Simulation summary

| compound | system | theory | remark | ¹⁷O NMR quadrupolar coupling parameter C_Q [MHz] |
|---|---|---|---|---|
| InGaZnO₄ in the amorphous phase | O atom (bonded to 2 In and 2 Zn; to 2 In and 1 Zn without the defect; 2.55 Å from the defect) at an O vacancy holding two H (charge 0; as two H on metals; the missing O was bonded to 1 Ga and 3 Zn; nearest metals Zn at 1.7 Å, Zn at 1.9 Å, Zn at 2.5 Å, Ga at 3.1 Å and In at 3.4 Å) | LAK on r2SCAN geometries | such values missed their lab check; a learned potential made the glass | -3.64 |